| Formula | System | Theory | Remark | Result |
|---|---|---|---|---|
| the aqueous cleavage of the In-As bond of InCl2(H2O)-AsH2 (a cluster model of InAs) by acid hydrolysis with H3O⁺ | 3 further explicit waters, etchant at 1 mol/L, hydrolysis | LC-ωPBE-D3(BJ)/SMD//B3LYP-D4 | this method missed its lab check; the change with temperature is unreliable; the metal has fewer neighbors than in many solids, so may react far more easily than its film; the metal may hold too few waters; ωB97M-V's barriers on metals are below measured ones | log10 of the reaction rate per bond in 1/s from the Eyring equation at 80 °C with 1 M etchant 2.9; log10 of the reaction rate per bond in 1/s from the Eyring equation at 160 °C with 1 M etchant 2.9 |
| cleavage of the Si–N bond of the silicon nitride cluster model SiF₃-NHSiH₃ by HF in aqueous solution | 6 further explicit waters, etchant at 1 mol/L, associative path | PBE0-D3(BJ)/SMD//B3LYP-D4 | this method missed its lab check; the change with temperature is unreliable; ωB97M-V's Si-N barriers are far below those from measured etch rates | log10 of the reaction rate per bond in 1/s from the Eyring equation at 80 °C with 1 M etchant 5.9 |